alpha-MgSO4, (112) facet; r2SCAN+rVV10; specific surface energy: 0.64 J m⁻²
chalcopyrite CuAlTe2, (101) facet; r2SCAN; specific surface energy: 0.43 J m⁻²